Computed values

tetragonal BaO2, B-on-O substitution, sublattice concentration 1/16 | HSE06 (remark: doubtful: it includes the strain energy of another functional's geometry) | substitutional energy 2.9 eV
WAs2 in No. 12, Ir-on-W substitution, sublattice concentration 1/12 | SG4 (remark: doubtful: it includes the strain energy of another functional's geometry) | substitutional energy 0.6 eV
Ba3Zr2PbO9 in No. 164, Bi-on-Zr substitution, sublattice concentration 1/6 | r2SCAN+rVV10 | substitutional energy 8.7 eV
Ga4SnSb2Se in No. 121, Bi-on-Sb substitution, sublattice concentration 1/10 | LDA (remark: doubtful: it includes the strain energy of another functional's geometry) | substitutional energy 0.4 eV